rev-vdW-DF2 predicts that the Cp_ad → CHCHCHCHCH_ad reaction on the (0001) face of Ru has a C-C distance in the transition state (breaking bond) of 1.97 Å, a magnitude of the transition state's imaginary frequency (rigid slab) of 476 cm-1, a net Bader charge on the adsorbate in the transition state of -0.58 e and a zero-point correction to the forward barrier of -0.08 eV.